Computed values

formula, symmetry, case, functional, remark, result
Zr3CN2, P6322, -, PBE, doubtful: it includes the strain energy of another functional's geometry, ZrN–ZrC mixing energy (P63/mmc endmembers as reference) 5.391 meV per atom
Fe3NiS4, -, sheet, LDA, doubtful, electronic DOS in a window of about ±0.4 eV centered on the Fermi energy 0.628 states/eV per atom
MgCdSn2O6, "R3, #146", "point defect Zn_Cd, 1 in 4", PBEsol, -, lattice parameter along the a axis 5.374 Å; c 14.35 Å; average nearest-neighbor distance at the 6-coordinate dopant site 2.237 Å; change in average atomic volume -1.369 %
CdI2-type FeBr2, P-3m1, "sheet, 3 layers", rev-vdW-DF2, -, vacuum work function 5.42 eV
yttrium hafnate, "C2/m, #12", "point defect V_O⁰ (4-fold site), 33-atom cell, from the pure elements", r2SCAN, doubtful: it includes the strain energy of another functional's geometry, defect formation energy 6.91 eV
ordered InP0.8Sb0.2, "R3m, #160", -, PBEsol, -, lattice parameter along the a axis 4.241 Å; c 52.21 Å; volumetric mass density 5.020 g/cm3; average nearest-neighbor distance 2.568 Å; smallest interatomic separation 2.530 Å
lithium hexafluoroplatinate(IV), "P4_2/mnm, #136", "(001) face, 18.3 Å film", HSE06@PBE, -, calculated E_g^dir 4.616 eV
Ruddlesden–Popper cesium tetrachlorocadmate, -, "(100) face, 5.4 Å film", PBE, -, average nearest-neighbor distance 2.830 Å; separation of the film's two opposite outermost atomic planes 4.180 Å; smallest interatomic separation 2.548 Å